First-principles data

| Compound | Case | Method | Remark | Log10 of the rate of crossing the barrier in s⁻¹ (from the gas at 1 Torr, per free site, 100 °C) | Log10 of the rate of crossing the barrier in s⁻¹ (from the gas at 1 Torr, per free site, 200 °C) | Log10 of the rate of crossing the barrier in s⁻¹ (from the gas at 1 Torr, per free site, 300 °C) | Log10 of the rate of crossing the barrier in s⁻¹ (from the gas at 1 Torr, per free site, 400 °C) |
|---|---|---|---|---|---|---|---|
| bare InP(110) | reaction H2 → H* + H* (dissociative adsorption), 1.47 nm² cell | transition-state theory on HSE06-D3(BJ)//r²SCAN+rVV10 | r2SCAN+rVV10 missed its lab check on barriers | -14.3 | -10.4 | -7.9 | -6.1 |